Calculated properties

When FeMnTiSi in F-43m, cubic is calculated with DFT-r2SCAN, the intraband plasma frequency is 2.85 eV, the r.m.s. Fermi speed is 2.17 ×10⁵ m/s, the product of resistivity and mean free path is 14.0 ×10⁻¹⁶ Ω m² and the spin polarization of the current is -98 %. When ZrInCuTe2Se in Cmcm, orthorhombic is calculated with r2SCAN+rVV10, the reflectivity (450 nm) is 45 %, the reflectivity (550 nm) is 45 %, the reflectivity (633 nm) is 48 % and the reflectivity (650 nm) is 48 %.